Simulation summary

Calculations on diamond (Fd-3m) with 0.781% of the C atoms replaced by B (1.4×10²¹ cm⁻³) (periodic array of neutral dopants, at the undoped r2SCAN lattice, no spin-orbit coupling) with TASK on r2SCAN geometries (remark: not checked against measurements) yield a shift of the valence band edge on doping (aligned at the host's cores) of 0.164 eV, a spectral weight kept by the valence band edge of 95 %, a share of the valence band edge on B of 2.7 %, a shift of the conduction band edge on doping (aligned at the host's cores) of 0.064 eV, a spectral weight kept by the conduction band edge of 99 % and a share of the conduction band edge on B of 0.4 %.

Calculations on 2H-MoSe2 (P63/mmc) with Te on 1% of the Se sites (3.2×10²⁰ cm⁻³) (bulk layered crystal, periodic array of neutral dopants, at the undoped r2SCAN+rVV10 lattice, no spin-orbit coupling) with LAK on r2SCAN+rVV10 geometries (remark: not checked against measurements) yield a shift of the valence band edge on doping (aligned at the host's cores) of 0.001 eV, a spectral weight kept by the valence band edge of 100 %, a share of the valence band edge on Te of 0.3 %, a shift of the conduction band edge on doping (aligned at the host's cores) of -0.006 eV, a spectral weight kept by the conduction band edge of 99 % and a share of the conduction band edge on Te of 0.4 %.

With r2SCAN, we obtain for MgZnO$_2$ (Pmc2₁) with Al replacing 3.12% of the Zn atoms, a dopant density of 6.6×10²⁰ cm⁻³ (ordered alloy, periodic array of neutral dopants, at the undoped r2SCAN lattice, no spin-orbit coupling) (remark: not checked against measurements) a shift of the valence band edge on doping (aligned at the host's cores) of -0.005 eV, a spectral weight kept by the valence band edge of 92 %, a share of the valence band edge on Al of 0.0 %, a shift of the conduction band edge on doping (aligned at the host's cores) of -0.032 eV, a spectral weight kept by the conduction band edge of 100 % and a share of the conduction band edge on Al of 0.6 %.

Calculations on carbon-doped cubic BN (space group F-43m), 3.12% N-site substitution, 2.7×10²¹ cm⁻³ (periodic array of neutral dopants, at the undoped r2SCAN lattice, site symmetry -43m, no spin-orbit coupling) with HSE06 on r2SCAN geometries (remark: not checked against measurements; another form is close in energy, and other methods may prefer it) yield a shift of the valence band edge on doping (aligned at the host's cores) of 0.461 eV, a spectral weight kept by the valence band edge of 83 %, a share of the valence band edge on C of 12 %, a shift of the conduction band edge on doping (aligned at the host's cores) of 0.119 eV, a spectral weight kept by the conduction band edge of 99 % and a share of the conduction band edge on C of 0.9 %.

With LAK on r2SCAN geometries, we obtain for Zn2SnO4 (P4122) with Ti on 25% of the Sn sites (3.1×10²¹ cm⁻³) (periodic array of neutral dopants, at the undoped r2SCAN lattice, no spin-orbit coupling) (remark: not checked against measurements) a shift of the valence band edge on doping (aligned at the host's cores) of 0.006 eV, a spectral weight kept by the valence band edge of 96 %, a share of the valence band edge on Ti of 0.3 %, a shift of the conduction band edge on doping (aligned at the host's cores) of 0.323 eV, a spectral weight kept by the conduction band edge of 91 % and a share of the conduction band edge on Ti of 1.3 %.

With TASK on r2SCAN geometries, we obtain for GaAlAs$_2$ (space group P-4m2) with 12.5% of the Ga atoms replaced by Cd (1.4×10²¹ cm⁻³) (ordered alloy, periodic array of neutral dopants, at the undoped r2SCAN lattice, no spin-orbit coupling) (remark: not checked against measurements) a shift of the valence band edge on doping (aligned at the host's cores) of 0.188 eV, a spectral weight kept by the valence band edge of 89 %, a share of the valence band edge on Cd of 5.3 %, a shift of the conduction band edge on doping (aligned at the host's cores) of 0.207 eV, a spectral weight kept by the conduction band edge of 90 % and a share of the conduction band edge on Cd of 2.5 %.

With LAK on r2SCAN geometries, we obtain for cubic SrTiO3 (Pm-3m) with Hf on 3.7% of the Ti sites (6.2×10²⁰ cm⁻³) (periodic array of neutral dopants, at the undoped r2SCAN lattice, no spin-orbit coupling) (remark: not checked against measurements; forms that distort the whole host were lower) a shift of the valence band edge on doping (aligned at the host's cores) of -0.015 eV, a spectral weight kept by the valence band edge of 100 %, a share of the valence band edge on Hf of 0.0 %, a shift of the conduction band edge on doping (aligned at the host's cores) of 0.021 eV, a spectral weight kept by the conduction band edge of 89 % and a share of the conduction band edge on Hf of 0.2 %.

Calculations on fluorine-doped anatase TiO$_2$ (I41/amd), 3.12% O-site substitution, 1.8×10²¹ cm⁻³ (periodic array of neutral dopants, at the undoped r2SCAN lattice, no spin-orbit coupling) with r2SCAN (remark: not checked against measurements) yield a shift of the valence band edge on doping (aligned at the host's cores) of -0.095 eV, a spectral weight kept by the valence band edge of 95 %, a share of the valence band edge on F of 0.1 %, a shift of the conduction band edge on doping (aligned at the host's cores) of 0.043 eV, a spectral weight kept by the conduction band edge of 98 % and a share of the conduction band edge on F of 0.0 %.

Calculations on Mo-site-doped 2H-MoS$_2$ (P63/mmc) with an atomic ratio Re/(Mo + Re) of 4.17% (7.7×10²⁰ cm⁻³) (bulk layered crystal, periodic array of neutral dopants, at the undoped r2SCAN+rVV10 lattice, no spin-orbit coupling) with TASK on r2SCAN+rVV10 geometries (remark: not checked against measurements) yield a shift of the valence band edge on doping (aligned at the host's cores) of -0.037 eV, a spectral weight kept by the valence band edge of 99 %, a share of the valence band edge on Re of 2.4 %, a shift of the conduction band edge on doping (aligned at the host's cores) of -0.048 eV, a spectral weight kept by the conduction band edge of 96 % and a share of the conduction band edge on Re of 8.0 %.

With TASK on r2SCAN geometries, we obtain for N-doped InP (F-43m, 6.1×10²⁰ cm⁻³, 3.12% of P sites substituted) (periodic array of neutral dopants, at the undoped r2SCAN+rVV10 lattice, no spin-orbit coupling) (remark: not checked against measurements) a shift of the valence band edge on doping (aligned at the host's cores) of -0.028 eV, a spectral weight kept by the valence band edge of 97 %, a share of the valence band edge on N of 1.5 %, a shift of the conduction band edge on doping (aligned at the host's cores) of -0.523 eV, a spectral weight kept by the conduction band edge of 61 % and a share of the conduction band edge on N of 6.0 %.

Calculations on anatase TiO2 (I41/amd) with Ge on 6.25% of the Ti sites (1.8×10²¹ cm⁻³) (periodic array of neutral dopants, at the undoped r2SCAN lattice, no spin-orbit coupling) with LAK on r2SCAN geometries (remark: not checked against measurements) yield a shift of the valence band edge on doping (aligned at the host's cores) of 0.020 eV, a spectral weight kept by the valence band edge of 99 %, a share of the valence band edge on Ge of 0.0 %, a shift of the conduction band edge on doping (aligned at the host's cores) of 0.071 eV, a spectral weight kept by the conduction band edge of 89 % and a share of the conduction band edge on Ge of 0.0 %.

With LAK on r2SCAN geometries, we obtain for rutile GeO$_2$ (P42/mnm) with Zr/(Zr+Ge) = 6.25% (2.2×10²¹ cm⁻³) (periodic array of neutral dopants, at the undoped r2SCAN lattice, no spin-orbit coupling) (remark: not checked against measurements) a shift of the valence band edge on doping (aligned at the host's cores) of -0.016 eV, a spectral weight kept by the valence band edge of 98 %, a share of the valence band edge on Zr of 0.1 %, a shift of the conduction band edge on doping (aligned at the host's cores) of 0.328 eV, a spectral weight kept by the conduction band edge of 88 % and a share of the conduction band edge on Zr of 0.5 %.